Calculated properties

* ordered GaSb$_{0.75}$As$_{0.25}$ (P-43m), (210) slab, terminated by Ga over SbAs, from the bulk band edges: r2SCAN+rVV10 ionization potential (IP) 4.6 eV
* BaF$_5$Pd (C2/c), (100) slab, terminated by F over F and BaPdF, from the bulk band edges: r²SCAN ionization potential (IP) 7.8 eV
* Rb2C6O4Br2·2H2O (P21/c), (11-1) surface, ending in Br (out of BrH) over half a plane of Rb2O2, H (out of BrH) and OH, from the bulk band edges: HSE ionization potential (IP) 5.4 eV
* ordered W$_{0.5}$Mo$_{0.5}$Se$_2$ (P-6m2), (0001) slab, terminated by Se over W, from the bulk band edges: r2SCAN+rVV10 ionization potential (IP) 5.1 eV
* Cl$_4$Cs$_2$Mg (Pnma), (100) slab, terminated by Cs over half a plane of Cl and Cs, from the bulk band edges: r2SCAN+rVV10 ionization potential (IP) 6.3 eV
* CuInS$_4$Si (I-4), (110) slab, terminated by S over CuIn, from the bulk band edges: r²SCAN ionization potential (IP) 6.4 eV
* Ba3SiO (Imma), (121) surface, ending in 2 Ba over Ba, from the bulk band edges: r2SCAN+rVV10 (remark: The ionisation energy lies outside the usual range, so it may be wrong) ionization potential (IP) 1.6 eV
* KAuF6 (R-3m), (01-12) surface, ending in F over 2 F, from the bulk band edges: r²SCAN ionization potential (IP) 9.4 eV
* luzonite-type In$_{0.75}$Ga$_{0.25}$As (P-43m), (110) slab, terminated by InGaAs$_2$ over As, from the bulk band edges: HSE ionization potential (IP) 5.3 eV
* ordered GeSe$_{0.75}$S$_{0.25}$ (Pmn2$_1$), (010) slab, terminated by Ge$_2$SeS over Ge$_2$Se$_2$, from the bulk band edges: r²SCAN ionization potential (IP) 4.6 eV
* 4H-germanium, (0001) slab, terminated by Ge over Ge, pattern: 1 of 2 that end so, from the bulk band edges: r²SCAN ionization potential (IP) 4.7 eV; vs observed: Ge (Fd-3m): ionisation energy 4.8 eV (vacuum-cleaved surface)
* LaO$_{12}$Sb$_5$ (R-3m), (0001) slab, terminated by half a plane of La over Sb, from the bulk band edges: HSE ionization potential (IP) 6.7 eV